Computed values

Compound & System & Method & Remark & Lowest principal value of the elastic dipole (positive if it expands the crystal) (charge -2, Fermi level at the valence band top) [eV] & Middle principal value of the elastic dipole (positive if it expands the crystal) (charge -2, Fermi level at the valence band top) [eV] & Highest principal value of the elastic dipole (positive if it expands the crystal) (charge -2, Fermi level at the valence band top) [eV] \\
\hline
4H-silicon carbide & C self-interstitial complexed with Mg replacing Si (C$_\text{i}$–Mg$_\text{Si}$), lowest-energy configuration for each charge state & DD-r2SCAN & not checked against measurements & 15.6 & 29.9 & 35.4 \\